Computed values

Formula	Symmetry	Functional	Remark	Formation energy referenced to the P4/nmm phases of SrCuAlN and SrCuScN [meV per atom]
Sr4Cu4Sc3AlN4	I4mm	r2SCAN+D3(BJ)-ATM+SOC	doubtful: it includes the strain energy of another functional's geometry	-3.119